Calculations on Ga–P bond cleavage in Ga(OH)₂(H₂O)-PH₂ (a cluster model of GaP) by HF in aqueous solution (microsolvated by 3 extra waters, 1 mol/L etchant, metal binds the entering ligand first) with DLPNO-CCSD(T)/CBS//B3LYP-D4 plus ωB97M-V/SMD solvation (remark: this method missed its lab check; the metal has fewer neighbors than in many solids, so may react far more easily than its film; the metal may hold too few waters; ωB97M-V's barriers on metals are below measured ones) yield an overall free-energy barrier ΔG‡ (25 °C, largest climb from the reactants or any earlier minimum) of 77.4 kJ mol⁻¹ and a base-10 logarithm of the per-bond Eyring rate in s⁻¹ at 25 °C and an etchant concentration of 1 mol L⁻¹ of -0.8.